AsGa<sub>2</sub>AlP<sub>4</sub> (space group P-4m2)
functional: LDA
formation energy per atom: -0.16 eV atom⁻¹

VNbO4 (space group P-4m2)
functional: r2SCAN
remark: doubtful: it includes the strain energy of another functional's geometry
formation energy per atom: -2.64 eV atom⁻¹

InSc5N6 (space group Cm)
functional: rev-vdW-DF2
remark: doubtful: it includes the strain energy of another functional's geometry
formation energy per atom: -1.63 eV atom⁻¹

Al<sub>2</sub>NP (space group Cm)
functional: PET-OMAD-S (machine-learned potential)
formation energy per atom: -0.75 eV atom⁻¹

NaPAsI (space group P4mm)
functional: PBEsol
formation energy per atom: -0.22 eV atom⁻¹

SnNb<sub>2</sub>S<sub>6</sub> (space group P-3m1)
functional: PBE+D3(BJ)
formation energy per atom: -0.90 eV atom⁻¹

Cs<sub>2</sub>AuTlI<sub>6</sub> (space group P4/mmm)
functional: r2SCAN
formation energy per atom: -1.03 eV atom⁻¹

Sn<sub>3</sub>Ge<sub>4</sub>Si<sub>3</sub> (space group Cm)
functional: PBEsol
remark: doubtful: it relaxed to a cell whose proportions differ from the given one's by over 8%
formation energy per atom: 0.10 eV atom⁻¹

SnGeO2 (space group Aem2)
functional: rev-vdW-DF2
formation energy per atom: -1.26 eV atom⁻¹

CdGePSb (space group R3m)
functional: PBEsol
formation energy per atom: 0.21 eV atom⁻¹

CsCuF2 (space group R-3m)
functional: LDA
formation energy per atom: -1.77 eV atom⁻¹

CoFePt<sub>2</sub>Ni<sub>4</sub> (space group Pmmm)
functional: PBEsol
remark: doubtful: it includes the strain energy of another functional's geometry
formation energy per atom: -0.09 eV atom⁻¹

Y<sub>3</sub>Sc<sub>2</sub>AlN<sub>6</sub> (space group Cm)
functional: SevenNet-0 (machine-learned potential)
formation energy per atom: -1.62 eV atom⁻¹

CuAu-ordered Ga<sub>2</sub>PAs
functional: r²SCAN+D3(BJ)
formation energy per atom: -0.48 eV atom⁻¹

CrZr<sub>3</sub>N<sub>4</sub> (space group R-3m)
functional: MACE-MPA-0 (machine-learned potential)
formation energy per atom: -1.37 eV atom⁻¹

In<sub>2</sub>GaN<sub>3</sub> (space group Imm2)
functional: MACE-MPA-0 (machine-learned potential)
formation energy per atom: -0.12 eV atom⁻¹